Calculated properties

Ti substituting for Si at the (112)[1-10] symmetric tilt grain boundary in C11b MoSi2, one solute atom per 0.82 nm² / r²SCAN (remark: not checked against measurements; the solute relaxes over 1 Å off that site) / ΔE_seg for the lowest-energy segregation site, bulk MoSi2 substitutional reference (negative = attractive) -1.28 eV